Calculated properties

Compound	Symmetry	Method	Result
Bi3O2F5	Pnma	r²SCAN shifted to the HSE06 gap	refractive index n along [100] at λ = 589 nm 2.06; index of refraction along b at a wavelength of 589 nm 2.04; index of refraction along c at a wavelength of 589 nm 2.02
KPdF3	Pm-3m	r²SCAN	K 3p orbital occupancy per atom 6.0; centre of gravity of the occupied K 3p states with respect to the top of the valence band -12.35 eV; Pd 4d orbital occupancy per atom 8.3; centre of gravity of the occupied Pd 4d states with respect to the top of the valence band -1.63 eV; F 2p orbital occupancy per atom 5.7; centre of gravity of the occupied F 2p states with respect to the top of the valence band -4.03 eV
CsLuW2O8	P2/c	r²SCAN	elastic stiffness C44 50.7 GPa; elastic stiffness C55 19.8 GPa; elastic stiffness C66 24.8 GPa; elastic stiffness C15 -1.4 GPa; elastic stiffness C25 1.7 GPa; elastic stiffness C35 -15.3 GPa
MgZrPtAg	F-43m	r²SCAN	density of electronic states at ε_F 0.63 per eV per atom
Cu3AsTe4	Pmn21	r²SCAN+rVV10	resistivity–mean free path product along the worst axis 70.8 ×10⁻¹⁶ Ω m²
SrPd5Sn3	Cmcm	r²SCAN	Pd 4d orbital occupancy per atom 9.4; centre of gravity of the occupied Pd 4d states with respect to the Fermi energy -3.12 eV; Sn 5s orbital occupancy per atom 1.5; centre of gravity of the occupied Sn 5s states with respect to the Fermi energy -7.76 eV; Sn 5p orbital occupancy per atom 2.8; centre of gravity of the occupied Sn 5p states with respect to the Fermi energy -3.15 eV
La6Sb2As3Se	C2/m	r²SCAN+rVV10	small-sphere absorption in water over the 400–700 nm range 10 μm²/μm³; small-sphere absorption in water over the 700–1350 nm range 3.4 μm²/μm³
Rb2KRhCl6	P-3m1	r²SCAN+rVV10	bulk modulus K 12 GPa
Ba7CoV6O21Cl4	Cmcm	r²SCAN+U	O 2p orbital occupancy per atom 4.9; centre of gravity of the occupied O 2p states with respect to the top of the valence band -2.47 eV; Cl 3p orbital occupancy per atom 5.8; centre of gravity of the occupied Cl 3p states with respect to the top of the valence band -1.27 eV
Th3N4	R-3m	r²SCAN	E(VB) − E(VB−1) 0.52 eV
ordered Ba0.8Sr0.2Te	I4/mmm	r²SCAN+rVV10	E(VB) − E(VB−1) 0.00 eV
RbVO2(IO3)2	P-1	r²SCAN	mean Bader basin volume V_Bader of Rb 26.7 Å3; mean Bader basin volume V_Bader of V 7.1 Å3; mean Bader basin volume V_Bader of I 16.6 Å3; mean Bader basin volume V_Bader of O 16.0 Å3
Ca2Pd17	R-3m	r²SCAN	colour parameter L* 82; a* 1; CIELAB b* 4; chroma C* 4
Ni4Pt7	P-1	r²SCAN	magnetic moment per atom 0.6 μB per atom
MgGaAl2	P4/mmm	r²SCAN	resistivity–mean free path product along the worst axis 7.66 ×10⁻¹⁶ Ω m²
La2MgNi2	P4/mbm	r²SCAN	colour parameter L* 81; a* -2; CIELAB b* 0.00; chroma C* 2